DFT results

Calculations on an unsupported (110) slab of rutile TiO2 (space group P42/mnm) containing 4 cation layers (2×1 cell, on both faces each of 1 O replaced by 2 Cl, 38 Å² cell) with PBEsol on r²SCAN+rVV10 geometries (remark: not checked against measurements) yield a surface energy per unit area (mean of both faces, relative to the crystal and free HCl and H2O at 0 K) of 0.26 J/m^2, an E(products) − E(reactants) per O replaced by 2 Cl when the clean slab reacts with HCl and liberates H2O of -0.639 eV and an unsigned vacuum potential jump ΔV_vac between opposite faces of 0.00 eV.